Crystal  Symmetry  Case  Theory  Result
Cu  #225  solute element Sn at the (111)-oriented free surface, stepped (557) surface, unreconstructed, close-packed {100}-faceted steps, 12.4 Å terraces, atomic Sn adsorbed at hcp terrace sites 7.6 Å apart parallel to the step  PBEsol  height relative to the unrelaxed terrace 2.03 Å; shortest tin-copper distance 2.56 Å
Ru  #194  atomic carbon adsorbed on the (0001) surface, C in a mid-terrace hcp site, bound to 3 terrace Ru atoms, one C per 8.1 Å of step, close-packed A step (square microfacet), unreconstructed vicinal (011̄9) surface, alternating A and B steps, mean terrace width 10.5 Å  PBEsol  height relative to the unrelaxed terrace 0.99 Å; shortest carbon-ruthenium distance 1.92 Å
Ag  Fm-3m  adsorbed atomic S on the (111) surface, unreconstructed, with the B step (close-packed, with a triangular microfacet), on the vicinal (332) surface with terraces 13.2 Å wide, one S per 8.6 Å of step, with S in the terrace's middle, in an fcc hollow, bonded to 3 Ag of the terrace  PBEsol  height relative to the unrelaxed terrace 1.64 Å; shortest sulfur-silver distance 2.40 Å
Ni  #225  atomic oxygen adsorbed on the (111) surface, unreconstructed (557) vicinal, 12.0 Å wide terraces separated by A steps (close-packed, square microfacets), O in mid-terrace fcc hollows with 3 bonds to terrace Ni, O–O spacing 7.3 Å parallel to the steps  PBEsol  height relative to the unrelaxed terrace 1.15 Å; shortest oxygen-nickel distance 1.81 Å
Mo  #229  atomic fluorine adsorbed on the (110) surface, stepped (5 4 1̄) surface without reconstruction, 11.5 Å terraces, step edges parallel to [11̄1], one F for every 8.1 Å of step, at the terrace center and 1-fold coordinated by terrace Mo  PBEsol  height relative to the unrelaxed terrace 2.05 Å; shortest fluorine-molybdenum distance 1.90 Å
Pd  #225  solute element In at the (111)-oriented free surface, substitutional In in the topmost Pd layer midway between close-packed steps (type B, triangular microfacet), In–In spacing 8.2 Å in the step direction, unreconstructed vicinal (332) with 12.7 Å terraces  PBEsol  height relative to the unrelaxed terrace 0.17 Å; shortest indium-palladium distance 2.73 Å